Simulation summary

crystal, symmetry, case, method, E_vac − E_F [eV]
Sm3Mg4Ga4, Immm, (110) surface, r2SCAN, 3.0
CoV(211), Pm3̄m, -, r2SCAN, 4.0